Crystal & Space group & Functional & Remark & Volume [Å³/atom] \\
\hline
rhombohedral MnCo$_{2}$Zn$_{4}$ & R-3m, rhombohedral & PBEsol & - & 12.1 \\
tetragonal Ta$_{3}$MoW$_{4}$ & P4/mmm, tetragonal & LAK & - & 17.1 \\
Ti2NiAl8 & P4/mmm & r2SCAN & - & 15.3 \\
Na2AgNbO4 & I-42m & MACE-MPA-0 (machine-learned potential) & - & 16.9 \\
rhombohedral ordered Cd$_{0.5}$Hg$_{0.5}$Te & R3m, rhombohedral & Stillinger-Weber (force field) & - & 33.8 \\
tetragonal CdIrZn$_{2}$ & I-4m2, tetragonal & r2SCAN & - & 15.1 \\
vacancy-ordered double perovskite Cs$_{2}$ZrBr$_{6}$ & Fm-3m, cubic & SCAN & - & 36.1 \\
tetragonal MnIn & P4/mmm, tetragonal & HSE06 & doubtful & 20.3 \\